First-principles data

With SCAN+rVV10, we obtain for YTiF6 (Fm-3m) a magnetic moment per atom of 0.12 μB/atom. Calculations on SmLiS$_2$ (R$\bar{3}$m) with PBEsol yield a magnetic moment per atom of 1.25 μB/atom. Calculations on Sn$_4$CoFe$_4$ (I4/m) with PBEsol yield a magnetic moment per atom of 1.02 μB/atom. Calculations on NbGdO$_4$ (C2/c) (biaxially strained by +2% in the (001) plane) with PBEsol+U+SOC yield a magnetic moment per atom of 1.16 μB/atom.